[r²SCAN+rVV10] film of SrGd2O4(001) (Pnma) on strontium titanate (110) (Pm-3m): work of separation = 1.55 J/m², shortest distance across = 1.94 Å, interface dipole = -0.393 eV
[r²SCAN+rVV10] film of cesium chloride (110) (Pm-3m) on carbon(110) (Fd-3m): work of separation = 0.295 J/m², shortest distance across = 3.39 Å, interface dipole = -0.526 eV
[r²SCAN+rVV10] film of gadolinium orthogallate (100) (Pnma) on silicon(110) (Fd-3m), lattice match 2: work of separation = 2.12 J/m², shortest distance across = 1.70 Å, interface dipole = -1.11 eV
[r²SCAN+rVV10] film of BaMoO3(100) (Pm-3m) on aluminum(100) (Fm-3m): work of separation = 2.41 J/m², shortest distance across = 1.98 Å, contact potential = -1.12 eV
[r²SCAN+rVV10] film of magnesium aluminate (110) (Fd-3m) on barium titanate (11-20) (R3m): work of separation = 2.71 J/m², shortest distance across = 1.84 Å, interface dipole = 0.502 eV
[r²SCAN+rVV10] film of ruthenium dioxide (100) (P42/mnm) on PtIn2(110) (Fm-3m): work of separation = 1.70 J/m², shortest distance across = 2.09 Å, contact potential = 1.31 eV
[r²SCAN+rVV10] film of tantalum disilicide (10-10) (P6422) on calcium chromate (100) (I41/amd) (remark: this method failed a lab check: work of separation): work of separation = 1.80 J/m²
[r²SCAN+rVV10] P63/mmc Ti2AlN(0001) on P-3m1 MgBr2(0001) (remark: this method failed a lab check: work of separation): work of separation = 0.216 J/m²